DFT results

Formula; Symmetry; Method; Remark; ΔE_mix vs. P4/mmm SrGa6 and P4/mmm SrAl6 [meV/atom]
Sr-Al-Ga compound SrAlGa5; #99; MACE-MPA-0 (machine-learned potential); doubtful: the cell and its end members may not have kept one structure; 2.964